First-principles data

With r2SCAN+rVV10, we obtain for PbSnO<sub>2</sub> (space group #6) (SL with (m, n) = (3, 3)) a mean distance from Sn to its 3 nearest neighbours of 2.150 Å and a mean distance from Pb to its 3 nearest neighbours of 2.297 Å.